{"formula": "O8 Se1 Te3", "sg": "P-1, #2", "xc": "r2SCAN+rVV10", "calculated band gap [eV]": 3.21}
{"formula": "ZrNiIr", "sg": "Imma", "case": "(121) surface, no spin", "xc": "r2SCAN", "surface energy [J/m²]": 2.28}
{"formula": "Ca1 Cu2 O2", "sg": "I4₁/amd, #141", "xc": "HSE06", "calculated least direct gap [eV]": 2.68}
{"formula": "α-hexacelsian (barium aluminum silicate)", "xc": "r2SCAN", "formation energy [eV per atom]": -3.27, "measured": "BaAl2Si2O8 (phase not stated): formation enthalpy -4222.1 kJ/mol (298 K)"}
{"formula": "potassium aurate(III) (KAuO₂)", "sg": "Pmmm, #47", "case": "(010)-oriented surface", "xc": "r2SCAN+rVV10", "ionization potential [eV]": 3.01}
{"formula": "Cd1 Mg1 Te2", "sg": "P-4m2, #115", "xc": "strained cells' levels (r2SCAN, without spin-orbit coupling)", "electrons' deformation potential [eV]": 3.9}
{"formula": "Hf2 Ir1 Mn1", "sg": "Fm-3m, #225", "case": "(211)-oriented surface, treated as non-magnetic", "xc": "r2SCAN", "surface energy [J/m²]": 2.83}
{"formula": "defect chalcopyrite HgIn2Te4", "sg": "I-4", "xc": "Boltzmann equation in r2SCAN+rVV10", "share of the lattice thermal conductivity that is tunnelling between modes at 300 K by the Boltzmann equation in r2SCAN [%]": 2.76, "ratio of the best direction's lattice thermal conductivity to the worst's at 300 K by the Boltzmann equation in r2SCAN": 1.06, "lattice thermal conductivity in its worst direction at 300 K by the Boltzmann equation in r2SCAN [W/(m K)]": 1.45, "mean width of the phonons, as a share of their frequency, at 300 K by the Boltzmann equation in r2SCAN [%]": 1.58, "mean lattice thermal conductivity at 300 K by the Boltzmann equation in r2SCAN [W/(m K)]": 1.51}
{"formula": "As2 Ba2 Cu1 O8", "sg": "C2/m, #12", "xc": "r2SCAN+U", "formation energy [eV per atom]": -2.14}
{"formula": "Ca2 Ga7 Pd1", "sg": "P-4m2, #115", "case": "gap: HSE06", "xc": "r2SCAN, with independent particles", "thickness for an optical density of 3 at 193 nm [nm]": 52, "film's refractive index n at 193 nm": 0.84, "film's extinction coefficient k at 193 nm": 2.19}
{"formula": "zircon-type holmium(III) arsenate", "xc": "r2SCAN+rVV10", "shear modulus [GPa]": 65, "Young's modulus [GPa]": 170}
{"formula": "Ba6 O8 Zr1", "sg": "Fm-3m, #225", "xc": "HSE06", "calculated least direct gap [eV]": 4.00}
{"formula": "CuPtTe4", "sg": "P2/m", "xc": "r2SCAN+rVV10", "shear modulus [GPa]": 30, "Young's modulus [GPa]": 77}
{"formula": "In10 Mg1 O16", "sg": "R3m, #160", "xc": "r2SCAN", "lattice thermal conductivity in its best direction at 300 K by the Boltzmann equation in r2SCAN [W/(m K)]": 7.92}
{"formula": "Mn1 Pt5", "sg": "P4/mmm, #123", "case": "gap: HSE06, wavelength: 248, period: 100, width: 30, height: 150", "xc": "Meep, on r2SCAN", "wire-grid extinction ratio at 248 nm [dB]": 19.2, "wire-grid transmittance at 248 nm [%]": 46}
{"formula": "samarium dititanate (Sm₂Ti₂O₇)", "sg": "Fd-3m, #227", "xc": "r2SCAN", "volume [Å³ per atom]": 12.2}
{"formula": "As1 Pt1 Sr1", "sg": "P2₁3, #198", "xc": "r2SCAN+rVV10", "density [g/cm³]": 8.40, "energy above competing phases [meV/atom]": 52, "cohesive energy [eV/atom]": 4.81, "states at Fermi level [per eV per atom]": 0.16}
{"formula": "Pd7 Se2", "sg": "P2₁/c, #14", "xc": "PBEsol", "shear modulus [GPa]": 38, "Young's modulus [GPa]": 107}
{"formula": "cesium hexaiodotitanate (Cs₂TiI₆)", "sg": "Fm-3m, #225", "xc": "Boltzmann transport at a constant relaxation time (r2SCAN's bands fitted to HSE06's, with spin-orbit coupling)", "conductivity mass with 10²¹ holes per cm³ at 600 K [mₑ]": 1.27, "Seebeck coefficient with 10²¹ holes per cm³ at 600 K from the bands alone [μV/K]": 149, "ratio of the best axis's peak power factor with electrons at 600 K to the worst axis's at that doping": 1.0, "ratio of the best axis's peak power factor with holes at 600 K to the worst axis's at that doping": 1.0, "complexity factor with 10²¹ electrons per cm³ at 600 K": 1.1, "complexity factor with 10²¹ holes per cm³ at 600 K": 3.7}
{"formula": "Ga1 N1 V3", "sg": "Cmcm, #63", "xc": "PBEsol", "shear modulus [GPa]": 91, "Young's modulus [GPa]": 238}
{"formula": "Ag2 Ge1 Hg1 S2 Se2", "sg": "C2, #5", "xc": "r2SCAN", "electron-phonon coupling λ with 0.05 holes per atom in r2SCAN": 0.427, "logarithmic mean energy of the phonons that couple with 0.05 holes per atom in r2SCAN [meV]": 6.7, "superconducting temperature by anisotropic theory with 0.05 holes per atom in r2SCAN [K]": 0.4, "superconducting temperature with 0.05 holes per atom in r2SCAN [K]": 0.4}
{"formula": "W3Al2C", "sg": "P4132", "case": "(210) surface", "xc": "r2SCAN", "work function [eV]": 4.43}
{"formula": "orthorhombic CaZrO3", "sg": "Pnma", "xc": "r2SCAN+rVV10", "shear modulus [GPa]": 94, "Young's modulus [GPa]": 238, "measured": "Young's modulus 180 GPa (ceramic)"}
{"formula": "Pd5 Se2 Sn1", "sg": "I4/mmm, #139", "xc": "r2SCAN", "plasma energy in r2SCAN [eV]": 2.92, "resistivity at 300 K of a square wire 8 nm wide in r2SCAN [μΩ cm]": 51.2, "phonon-limited resistivity at 77 K by Ziman's formula in r2SCAN [μΩ cm]": 8.31, "Drude lifetime of the electrons at 300 K in r2SCAN [fs]": 12.2, "rise of the phonon-limited resistivity with temperature at 300 K in r2SCAN [% per K]": 0.354, "ratio of the highest to the lowest resistivity by direction in r2SCAN": 4.92}
{"formula": "P8 Te3", "sg": "R-3m, #166", "case": "(01-18)-oriented surface", "xc": "r2SCAN+D4", "surface energy [J/m²]": 0.12}
{"formula": "NaLa5Mg4W4O24", "sg": "Cm", "case": "(001) surface", "xc": "r2SCAN", "remark": "may be polar", "surface energy [J/m²]": 1.17}
{"formula": "Sr10(PO4)6S", "sg": "P-3", "xc": "r2SCAN", "largest acousto-optic figure of merit for longitudinal sound [10⁻¹⁵ s³/kg]": 0.65, "largest Brillouin figure n⁷p²/ρv [10⁻⁹ m² s/kg]": 41.5, "change of the mean refractive index with pressure [10⁻³ per GPa]": 3.91, "largest stress-optic coefficient [per TPa]": 1.87}
{"formula": "O5 Sr1 V2", "sg": "Pmmn, #59", "xc": "r2SCAN+U", "volume [Å³ per atom]": 13.3}
{"formula": "Ge2 Zr3", "sg": "P4/mbm, #127", "case": "(201)-oriented surface", "xc": "r2SCAN", "surface energy [J/m²]": 1.84}
{"formula": "Al2 B2 Co3", "sg": "Cmmm, #65", "xc": "r2SCAN, Reuss's bound at 300 K", "Reuss bulk modulus at 300 K by r2SCAN [GPa]": 193.0}
{"formula": "TlCl2", "sg": "I41/a", "case": "(101) surface", "xc": "r2SCAN", "surface energy [J/m²]": 0.11}
{"formula": "B2 O6 Sc1 Y1", "sg": "R-3, #148", "xc": "HSE06", "net magnetic moment [μB per atom]": 0.00}